With DFT (r2SCAN), we obtain for Si substituting for Ni (site 1 of 2) in SrNi4O8 (R-3m) (1 in 8) an energy of substitution of -5.62 eV.